| Compound | Symmetry | Case | Functional | Remark | Result |
|---|---|---|---|---|---|
| Pb3Se2Te | P2/m | (110)-oriented surface, film thickness 3.8 Å | PBEsol | - | calculated E_g^dir 0.257 eV |
| HfTiS4 | P2_1 | (100)-oriented surface, film thickness 11.6 Å | r2SCAN | - | CBM depth below vacuum 5.6 eV |
| YNi2Zn | Pmma | (001)-oriented surface, film thickness 13.0 Å | r2SCAN | - | electronic DOS in a window of about ±0.2 eV centered on the Fermi energy 0.609 states/eV per atom |
| BeHg2PbS4 | P-42m | - | PBEsol | - | median photon energy hν for optical transitions 4.013 eV |
| CuO | P4_2/mmc | palladium substitutional on copper, x_Pd = 25% | PBEsol+DMFT | - | max. long-lived d moment (PM state) 0.863 μB; largest instantaneous d-shell moment m_inst 0.950 μB |
| CoMnVS4 | Cm | - | optB88-vdW | - | electronic DOS in a window of about ±0.4 eV centered on the Fermi energy 0.574 states/eV per atom; spin polarization near the Fermi level -11.91 %; largest single-site spin moment (m_max) 1.176 μB |
| VMnCoPt | P-1 | - | PBEsol | doubtful | average volume per atom 12 Å3/atom |
| Nb2B3 | Cmcm | (001)-oriented surface, film thickness 6.2 Å | HSE12s | - | calculated band gap 0.0 eV |
| Y5SbBi4 | Immm | (100) surface, 4.4 Å film | r2SCAN | - | average nearest-neighbor distance ⟨d_NN⟩ 3.011 Å; distance between the top and bottom atomic planes of the slab 2.762 Å; minimum nearest-neighbour distance 2.954 Å |
| BaRu2Ge2 | Fddd | (100)-oriented surface, film thickness 9.5 Å | PBEsol | - | E_vac − E_F 3.8 eV |
| rhombohedral KNbO3 | - | vanadium substitutional on niobium, x_V = 14.3% | LDA | - | calculated largest gap near E_F 2.409 eV; calculated occupied-unoccupied gap 2.409 eV |
| NiCuIn3 | P3m1 | germanium substitutional on indium (next to 3 Cu, 6 In and 2 Ni), 1 out of 18 | PBEsol | doubtful | electronic DOS in a window of about ±0.4 eV centered on the Fermi energy 0.284 states/eV per atom |
| BaAg2HfSe4 | I222 | - | PBEsol | - | average volume per atom 27 Å3/atom |
| Ag2CdSiSSe3 | Cm | (010)-oriented surface, film thickness 12.2 Å | r2SCAN+D3(BJ)-ATM | - | calculated band gap 1.5 eV |
| B1 NbC | - | - | rev-vdW-DF2 | - | electronic DOS in a window of about ±0.4 eV centered on the Fermi energy 0.370 states/eV per atom |
| MnFe2Pt2Ni | P4/mmm | - | SevenNet-0 (machine-learned potential) | not the ground state | compression modulus 299 GPa |